DFT results

[revPBE] RuB4 [Pnnm], at 6 GPa: calculated band gap = 0.00 eV